{"formula": "InY3N", "sg": "Pm-3m, no. 221", "case": "+2.25% biaxial strain in the (001) plane, other dimensions held", "xc": "HSE06", "D(E) averaged from about 0.2 eV below to about 0.2 eV above E_F [states/eV per atom]": 0.374, "energy relative to the unstrained structure [meV/atom]": 15.07, "average in-plane normal stress (+ tensile, − compressive) [GPa]": 4.573}
{"formula": "ScZr4Tl", "sg": "Cmmm", "xc": "HSE06", "minimum optical phonon frequency ω_min at the Γ point (imaginary modes negative) [cm-1]": 76.76}
{"formula": "Nb4Ti", "sg": "R-3m, no. 166", "xc": "PBEsol", "elastic stiffness coefficient c33 [GPa]": 220.0, "elastic stiffness coefficient c44 [GPa]": 43.07, "ν (Hill average)": 0.392, "isotropic aggregate V_P [km s⁻¹]": 5.210, "speed of sound (shear waves, polycrystal) [km s⁻¹]": 2.193, "θ_D^el [K]": 285.4}
{"formula": "Zn2Cu2Ca", "sg": "I4/mmm, no. 139", "xc": "LDA (VWN)", "D(E) averaged from about 0.2 eV below to about 0.2 eV above E_F [states/eV per atom]": 0.419}
{"formula": "W5MnSi2", "sg": "P-4m2, no. 115", "xc": "PBEsol", "atomic volume [Å3/atom]": 14.1}
{"formula": "4Hb-tantalum(IV) sulfide", "sg": "P63/mmc, no. 194", "case": "-1.5% biaxial strain in the (11-20) plane", "xc": "r2SCAN", "D(E) averaged from about 0.4 eV below to about 0.4 eV above E_F [states/eV per atom]": 0.500}
{"formula": "CaCu2P2", "sg": "P-3m1", "xc": "r2SCAN", "density ρ [g/cm³]": 4.405, "mean NN distance [Å]": 2.433, "lattice parameter a [Å]": 3.848, "c [Å]": 6.736, "mean distance d_avg of the 6 nearest atoms from the Ca site [Å]": 2.905}
{"formula": "KNaLiVTe4", "sg": "I-4", "xc": "PET-MAD-S 1.6+D3(BJ) (machine-learned potential)", "atomic volume [Å3/atom]": 32.8}
{"formula": "Zr3Lu", "sg": "P4/mmm, no. 123", "xc": "HSE06", "heat of formation [eV atom⁻¹]": 0.11}
{"formula": "CdBa2O3", "sg": "Immm, no. 71", "xc": "PBEsol", "minimum optical phonon frequency ω_min at the Γ point (imaginary modes negative) [cm-1]": -135.2}
{"formula": "CuPdEu2P2", "sg": "P-6m2, no. 187", "xc": "HSE06", "heat of formation [eV atom⁻¹]": -1.07}
{"formula": "In2AgLiS4", "sg": "I-4, no. 82", "xc": "PBEsol", "conduction-band effective mass [mₑ]": 0.18}
{"formula": "Ti2NbSe6", "sg": "R-3, no. 148", "xc": "r2SCAN+D3(BJ)", "D(E) averaged from about 0.2 eV below to about 0.2 eV above E_F [states/eV per atom]": 0.462}
{"formula": "CoNiAgIr", "sg": "Pmm2", "xc": "optB88-vdW", "net magnetic moment μ [μB/atom]": 0.66}
{"formula": "Hf3Se2", "sg": "I4/mmm, no. 139", "xc": "r2SCAN+D3(BJ)", "remark": "without LO-TO splitting", "highest Γ-point phonon frequency [cm-1]": 199}
{"formula": "Cd2LaCa", "sg": "Fm-3m, no. 225", "xc": "HSE06", "atomic volume [Å3/atom]": 29.6}
{"formula": "Sn3NbS8", "sg": "P-3m1, no. 164", "case": "at 1 GPa", "xc": "rVV10", "minimum optical phonon frequency ω_min at the Γ point (imaginary modes negative) [cm-1]": -82.96}
{"formula": "KNaSeS", "sg": "P3m1, no. 156", "xc": "r2SCAN", "density ρ [g/cm³]": 2.482, "mean NN distance [Å]": 2.722, "lattice parameter a [Å]": 4.950, "c [Å]": 5.459, "mean distance d_avg of the 6 nearest atoms from the Na site [Å]": 3.263}
{"formula": "Hf2PbSrO6", "sg": "Imm2, no. 44", "case": "-1% uniaxial strain along [001]", "xc": "r2SCAN", "distance from lead to the furthest atom in its first coordination sphere [Å]": 2.613, "average transverse strain [%]": 0.305}
{"formula": "Al5In2Sb4As3", "sg": "R3m, no. 160", "xc": "LC-ωPBE+SOC", "atomic volume [Å3/atom]": 26.8}
{"formula": "strontium metaniobate", "sg": "C2/m, no. 12", "xc": "SevenNet-0 (machine-learned potential)", "Voigt–Reuss–Hill shear modulus [GPa]": 37.43, "Young's modulus (Voigt–Reuss–Hill average) [GPa]": 96.70, "ν (Hill average)": 0.292, "isotropic aggregate V_P [km s⁻¹]": 5.354, "speed of sound (shear waves, polycrystal) [km s⁻¹]": 2.904, "θ_D^el [K]": 388.1}
{"formula": "MgMoNi2C", "sg": "P4/mmm", "xc": "PBEsol", "speed of sound (shear waves, polycrystal) [km s⁻¹]": 3.651, "θ_D^el [K]": 529.4}
{"formula": "Rb2AgAuTe2", "sg": "P-6m2", "xc": "MACE-MPA-0 (machine-learned potential)", "remark": "without LO-TO splitting", "highest Γ-point phonon frequency [cm-1]": 142}
{"formula": "AlGaB2P4", "sg": "Amm2, no. 38", "xc": "HSE06", "theoretical energy band gap [eV]": 1.49}